Computed values

Na2Ga2O2SSe (Pm); r2SCAN; formation energy: -1.6 eV/atom
Al2InP3 (P6322), -2.4% biaxial strain in the (10-10) plane; TM; near-Fermi-level density of states (DOS, window half-width ≈ 0.4 eV): 0.256 states/eV per atom; energy relative to the unstrained structure: 10.12 meV atom⁻¹; ⟨σ_∥⟩ (tension positive): -4.200 GPa